Calculated properties

the gas-phase reaction CH3CH(CH3)NCCHNC(CH3)CH3 → CH3C(CH3)NCHCNH + CH3CHCH2; r2SCAN+rVV10//PBE0-D3(BJ) (remark: not checked against measurements); reaction enthalpy ΔrH at T = 298 K 92.6 kJ/mol
the gas-phase reaction B(OiPr)3 + NH3 → B(NH2)(OiPr)2 + iPrOH; PBE0-D3(BJ) (remark: not checked against measurements); reaction enthalpy ΔHr at T = 298 K 36.1 kJ/mol; ΔS(298 K, 1 bar) for the reaction 47 J/(mol K)